First-principles data

| Compound | Case | Theory | Remark | Arrhenius activation energy of molecular desorption (250 °C) [eV] | Log10 of the rate constant of molecular desorption in s⁻¹ (150 °C) | Log10 of the rate constant of molecular desorption in s⁻¹ (250 °C) | Log10 of the rate constant of molecular desorption in s⁻¹ (350 °C) |
|---|---|---|---|---|---|---|---|
| amorphous SiO2 with 4.1 OH per nm² | (cyclopentadienyl)tris(dimethylamido)hafnium adsorbed on a full inhibitor layer of trimethoxy(phenyl)silane (bound by SiPh(OMe)3 + H* → SiC8H11O2* + CH4O; 2.1 per nm²), 1.45 nm² cell | transition-state theory on optB88-vdW//r²SCAN+rVV10 | not checked against measurements; one patch of a glass that a learned potential made; the slab has a lower form; with estimated vibrations | 0.89 | 8.4 | 10.5 | 11.9 |